Calculated properties

At the HSE06, of the electrons alone, at long wavelengths level, ordered Zr0.75Ti0.25O2 (space group I-42m) shows a birefringence of 0.118 and a real part of the refractive index of 2.188.